| Formula | System | Functional | Remark | ΔEf [eV] |
|---|---|---|---|---|
| Hf₂VS₄Te₂ | neutral vanadium on the tellurium site in a sheet, 27-atom simulation cell, with respect to the elemental phases | HSE06 | doubtful: it includes the strain energy of another functional's geometry | 1.53 |